PBEsol at r2SCAN's lattice run on m-hafnium(IV) oxide, Hᵢ-S_O complex, C1-symmetric defect at the 3-fold O site, q = -1 finished: shortest H–Hf bond length at the defect = 1.924 Å